{"formula": "4H-SiC", "sg": "P63mc, no. 186", "case": "defect pair of Ga substituting for Si and S substituting for C, 4H polytype, charge +1, on the Si site with 4 C at 1.89 to 1.90 Å and the C site with 4 Si at 1.89 Å, atom: C with 3 Si at 1.85 to 1.86 Å and 1 Ga at 1.95 Å, 1.9 Å from the defect", "xc": "r²SCAN", "Bader charge of C (ground state) [e]": -2.52, "change in the Bader charge of C (from the perfect crystal) [e]": 0.25}
{"formula": "β-Si3N4(0001) surface with 6.0 NH2 and 6.0 NH groups per nm²", "case": "C atom (in a molecule with no bond to the surface; bonded to N and 2 C; C-N 1.37 Å, C-C 1.40 to 1.41 Å) of intact adsorbed benzotriazole, surface coverage 0.67 nm⁻²", "xc": "r2SCAN on r2SCAN+rVV10 geometries", "Bader charge of C (ground state) [e]": 0.43, "Bader charge of C (with the core hole, counting its charge) [e]": -0.84, "adsorbate's gain of Bader electrons with the core hole (which overstates the charge transfer)": 0.08}
{"formula": "(0001) face of ruthenium with 25% of its hcp hollows filled by oxygen in a 2×2 superstructure", "case": "C atom (in C13H17HfO; bonded to H, 2 C and Hf; one of 8 alike) of reacted Hf(MeCp)2Me(OMe) (split into C13H17HfO (on O) and CH3 (on Ru)), surface coverage 0.57 nm⁻²", "xc": "r2SCAN on r2SCAN+rVV10 geometries", "remark": "other products may be lower; a charge-transfer final state, so the main line may lie higher", "Bader charge of C (with the core hole, counting its charge) [e]": -1.31, "adsorbate's gain of Bader electrons with the core hole (which overstates the charge transfer)": 0.44}
{"formula": "OH-terminated α-cristobalite SiO2(101) bearing 4.9 single Si–OH groups per square nanometer", "case": "C atom (in C10H28GeO2SbSi2; bonded to 2 H, O and C; one of 2 alike) of the adsorbed product of the step O-Ge(OEt)3* + Sb(SiMe3)3 → O-Ge(OEt)2(Sb(SiMe3)2)* + SiMe3(OEt) (earlier: Ge(OEt)4 binds at O-H and loses OEt as EtOH), surface coverage 0.61 nm⁻²", "xc": "r2SCAN on r2SCAN+rVV10 geometries", "remark": "the product may have lower forms", "Bader charge of C (ground state) [e]": 0.49, "range of the initial-state C 1s shifts over the like atoms (highest less lowest) [eV]": 0.12}
{"formula": "amino-functionalized (001) facet of monoclinic-phase HfO2, carrying 3.8 NH2 bridges and 3.8 OH bridges per nm²", "case": "C atom (bonded to 3 H and O) of intact adsorbed MeOH, surface coverage 0.95 nm⁻²", "xc": "r2SCAN on r2SCAN+rVV10 geometries", "remark": "the surface is metastable, as it has a lower form", "Bader charge of C (ground state) [e]": 0.51, "Bader charge of C (with the core hole, counting its charge) [e]": -0.60, "adsorbate's gain of Bader electrons with the core hole (which overstates the charge transfer)": 0.13}
{"formula": "uncovered (111) face of copper", "case": "C atom (in C4H12N2Ti; bonded to 3 H and N; C-N 1.44 Å; one of 3 alike) of the adsorbed product of the step Ti(NMe2)3* → Ti(NMe2)2* + NMe2* (earlier: Ti(NMe2)4 dissociates at its bond to NMe2), surface coverage 1.14 nm⁻²", "xc": "r2SCAN on r2SCAN+rVV10 geometries", "remark": "the product may have lower forms", "Bader charge of C (ground state) [e]": 0.35, "Bader charge of C (with the core hole, counting its charge) [e]": -0.75, "adsorbate's gain of Bader electrons with the core hole (which overstates the charge transfer)": 0.71, "range of the initial-state C 1s shifts over the like atoms (highest less lowest) [eV]": 0.23}
{"formula": "monoclinic ZrO2", "sg": "P21/c, no. 14", "case": "defect pair of C substituting for O and Sr substituting for Zr, charge +2, on the O site with 3 Zr at 2.05 to 2.16 Å, atom: C with 2 O at 1.31 to 1.32 Å and 2 Zr at 2.36 to 2.64 Å, part of the defect", "xc": "r²SCAN", "Bader charge of C (ground state) [e]": 1.17}
{"formula": "Ir(111), with a quarter layer of O in fcc hollows (2×2)", "case": "C atom (bonded to 2 H and O, and to Ir of the surface) of intact adsorbed HCHO, coverage 0.98 per nm²", "xc": "r2SCAN on r2SCAN+rVV10 geometries", "remark": "at best metastable, as a reacted form is lower", "Bader charge of C (ground state) [e]": 0.30, "Bader charge of C (with the core hole, counting its charge) [e]": -0.54, "adsorbate's gain of Bader electrons with the core hole (which overstates the charge transfer)": 0.81}
{"formula": "pristine TiN (100) facet", "case": "C atom (in CO; bonded to O, and to Ti of the surface) of the adsorbed product of the step W(CO)6 → W(CO)5* + CO*, surface coverage 0.86 nm⁻²", "xc": "r2SCAN on r2SCAN+rVV10 geometries", "remark": "the program warned about the relaxation's electronic state; the product may have lower forms", "Bader charge of C (ground state) [e]": 0.95, "Bader charge of C (with the core hole, counting its charge) [e]": 0.28, "adsorbate's gain of Bader electrons with the core hole (which overstates the charge transfer)": 1.13}
{"formula": "distorted cubic TaN(100) without adsorbates", "case": "C atom (bonded to 3 F and C) of intact adsorbed CF3COOH, surface coverage 0.65 nm⁻²", "xc": "r2SCAN on r2SCAN+rVV10 geometries", "remark": "the thin slab distorts; the surface is metastable, as it has a lower form", "Bader charge of C (ground state) [e]": 1.76, "Bader charge of C (with the core hole, counting its charge) [e]": 0.80, "adsorbate's gain of Bader electrons with the core hole (which overstates the charge transfer)": 0.50}
{"formula": "uncovered (111) face of platinum", "case": "C atom (in C2H5; bonded to 3 H and C; one of 2 alike) of reacted AlEt3 (split into C2H5Al (on Pt) and 2 × C2H5 (on Pt)), surface coverage 0.94 nm⁻²", "xc": "r2SCAN on r2SCAN+rVV10 geometries", "remark": "other products may be lower", "Bader charge of C (ground state) [e]": -0.02, "Bader charge of C (with the core hole, counting its charge) [e]": -1.12, "adsorbate's gain of Bader electrons with the core hole (which overstates the charge transfer)": 0.53}
{"formula": "uncovered (110) face of tantalum", "case": "C atom (bonded to O and 2 C, and to Ta of the surface; one of 2 alike) of intact adsorbed hexafluoroacetylacetone (enol), surface coverage 0.81 nm⁻²", "xc": "r2SCAN on r2SCAN+rVV10 geometries", "Bader charge of C (ground state) [e]": 0.14, "Bader charge of C (with the core hole, counting its charge) [e]": -0.62, "adsorbate's gain of Bader electrons with the core hole (which overstates the charge transfer)": 0.73}
{"formula": "clean NiSi(010) surface (indexed in Pnma with b as the shortest axis)", "case": "C atom (bonded to 3 H and C; one of 9 alike) of intact adsorbed Ta(NtBu)(NEt2)3, surface coverage 0.44 nm⁻²", "xc": "r2SCAN on r2SCAN+rVV10 geometries", "remark": "the thin slab distorts; the surface is metastable, as it has a lower form", "Bader charge of C (ground state) [e]": -0.03, "Bader charge of C (with the core hole, counting its charge) [e]": -1.11, "adsorbate's gain of Bader electrons with the core hole (which overstates the charge transfer)": 0.37, "range of the initial-state C 1s shifts over the like atoms (highest less lowest) [eV]": 0.48}
{"formula": "uncovered (0001) face of cobalt", "case": "C atom (bonded to 2 H and C, and to 2 Co of the surface; one of 2 alike) of intact adsorbed C2H4, surface coverage 1.19 nm⁻²", "xc": "r2SCAN on r2SCAN+rVV10 geometries", "Bader charge of C (ground state) [e]": -0.35, "Bader charge of C (with the core hole, counting its charge) [e]": -1.20, "adsorbate's gain of Bader electrons with the core hole (which overstates the charge transfer)": 0.81}
{"formula": "surface-hydroxylated (0001) α-Al2O3 (areal density of bridging OH = 15.3 nm⁻²)", "case": "C atom (in a molecule with no bond to the surface; bonded to 2 H and 2 C; one of 2 alike) of intact adsorbed trimethyl(pyrrolidino)silane, surface coverage 0.73 nm⁻²", "xc": "r2SCAN on r2SCAN+rVV10 geometries", "Bader charge of C (ground state) [e]": 0.02, "Bader charge of C (with the core hole, counting its charge) [e]": -1.10, "adsorbate's gain of Bader electrons with the core hole (which overstates the charge transfer)": 0.07, "range of the initial-state C 1s shifts over the like atoms (highest less lowest) [eV]": 0.13}
{"formula": "uncovered (110) face of tungsten", "case": "C atom (bonded to H and 2 C, and to W of the surface; C-C 1.49 to 1.50 Å, C-surface W 2.36 Å) of intact adsorbed RuCp2, surface coverage 0.88 nm⁻²", "xc": "r2SCAN on r2SCAN+rVV10 geometries", "remark": "partly dissociated, with a bond stretched by over 18%", "Bader charge of C (ground state) [e]": -0.35, "Bader charge of C (with the core hole, counting its charge) [e]": -1.20, "adsorbate's gain of Bader electrons with the core hole (which overstates the charge transfer)": 0.85}
{"formula": "β-Ga2O3", "sg": "C2/m", "case": "C on O's site next to Zr on Ga's site, charge -1, on the Ga site with 6 O at 1.94 to 2.08 Å and the O site with 4 Ga at 1.87 to 2.08 Å, atom: C with 3 Ga at 1.86 to 1.98 Å and 1 Zr at 2.10 Å, part of the defect", "xc": "r²SCAN", "Bader charge of C (ground state) [e]": -1.65}
{"formula": "germanium (100) surface (2×1) whose dimers each carry one hydrogen atom and one OH group, with all the groups on the same side of the row", "case": "C atom (in C4H13N2Si; bonded to 3 H and N; one of 4 alike) of the adsorbed product of the step O-H* + SiH(NMe2)3 → O-SiH(NMe2)2* + HNMe2, surface coverage 0.78 nm⁻²", "xc": "r2SCAN on r2SCAN+rVV10 geometries", "remark": "the product may have lower forms", "Bader charge of C (ground state) [e]": 0.38, "Bader charge of C (with the core hole, counting its charge) [e]": -0.75, "adsorbate's gain of Bader electrons with the core hole (which overstates the charge transfer)": 0.10, "range of the initial-state C 1s shifts over the like atoms (highest less lowest) [eV]": 0.34}
{"formula": "O-covered Mo(110) (0.50 ML, threefold sites, 2×1)", "case": "C atom (bonded to 3 H and C; one of 4 alike) of intact adsorbed Si(OEt)4, surface coverage 0.89 nm⁻²", "xc": "r2SCAN on r2SCAN+rVV10 geometries", "remark": "at best metastable, as a reacted form is lower; the hole is probably overscreened in this small cell", "Bader charge of C (with the core hole, counting its charge) [e]": -1.13, "adsorbate's gain of Bader electrons with the core hole (which overstates the charge transfer)": 0.24}
{"formula": "clean (001)-oriented C54 TiSi2 surface", "case": "C atom (in C3H8N; bonded to 3 H and N) of reacted Ti(NEtMe)4 (split into C9H24N3Ti (on Si and Ti) and C3H8N (on Ti)), surface coverage 0.64 nm⁻²", "xc": "r2SCAN on r2SCAN+rVV10 geometries", "remark": "the thin slab distorts; the surface is metastable, as it has a lower form; other products may be lower", "Bader charge of C (ground state) [e]": 0.34, "Bader charge of C (with the core hole, counting its charge) [e]": -0.78, "adsorbate's gain of Bader electrons with the core hole (which overstates the charge transfer)": 0.52}
{"formula": "HfZrO4", "sg": "Pc, no. 7", "case": "defect pair of C substituting for O and Ta substituting for Hf, polar orthorhombic phase, Hf and Zr in alternate (001) planes, charge -3, on the O site with 2 Hf at 2.13 to 2.25 Å and 2 Zr at 2.13 to 2.26 Å, atom: C with 1 Ta at 1.98 Å, 2 Zr at 2.14 to 2.17 Å and 1 Hf at 2.20 Å, part of the defect", "xc": "r²SCAN", "Bader charge of C (ground state) [e]": -1.76}
{"formula": "hydroxylated h-La2O3(0001) with 10.0 OH nm⁻²", "case": "C atom (bonded to H and 2 C, and to La of the surface) of intact adsorbed acetylacetone (enol), surface coverage 0.83 nm⁻²", "xc": "r2SCAN on r2SCAN+rVV10 geometries", "remark": "one of several forms of this termination; the surface is metastable, as it has a lower form; at best metastable, as a reacted form is lower; a bond of the surface opens; a little less sure, as it converged slowly", "Bader charge of C (with the core hole, counting its charge) [e]": -1.25, "adsorbate's gain of Bader electrons with the core hole (which overstates the charge transfer)": 0.21}
{"formula": "pristine MgO (100) facet", "case": "C atom (bonded to 3 H and C; one of 4 alike) of intact adsorbed Hf(NEtMe)4, surface coverage 0.71 nm⁻²", "xc": "r2SCAN on r2SCAN+rVV10 geometries", "Bader charge of C (ground state) [e]": -0.10, "Bader charge of C (with the core hole, counting its charge) [e]": -1.10, "adsorbate's gain of Bader electrons with the core hole (which overstates the charge transfer)": 0.12, "range of the initial-state C 1s shifts over the like atoms (highest less lowest) [eV]": 0.37}
{"formula": "amorphous Ta2O5 with 4.7 OH per nm²", "case": "C atom (in C6H19N3OTa; bonded to 3 H and N; one of 6 alike) of the adsorbed product of the step O-Ta(NMe2)4* + H2O → O-Ta(NMe2)3(OH)* + HNMe2 (earlier: Ta(NMe2)5 binds at O-H and loses NMe2 as HNMe2), coverage 0.79 per nm²", "xc": "r2SCAN on r2SCAN+rVV10 geometries", "remark": "one small patch, and a learned potential made the glass; the surface is metastable, as it has a lower form; the product may have lower forms", "Bader charge of C (ground state) [e]": 0.31, "Bader charge of C (with the core hole, counting its charge) [e]": -0.78, "adsorbate's gain of Bader electrons with the core hole (which overstates the charge transfer)": 0.11, "range of the initial-state C 1s shifts over the like atoms (highest less lowest) [eV]": 0.52}